Simulation summary

Compound & Symmetry & Theory & E_form [eV/atom] \\
\hline
Sc2GaN3 & Immm & PBE & -1.23 \\